Simulation summary

* Si vacancy (V_Si) near the SiO<sub>2</sub>/4H-SiC(1-100) interface, in 4H-SiC at 1.0 Å from interface 1, a (3C, 1O)-coordinated site: HSE06 (remark: one site in one model; shallow levels aren't counted; the defect moves or rebonds away from this site; includes a wider rearrangement of the stack) stable charge state at the VBM of 4H-SiC 3 e, stable charge state for E<sub>F</sub> at the 4H-SiC conduction band minimum -1 e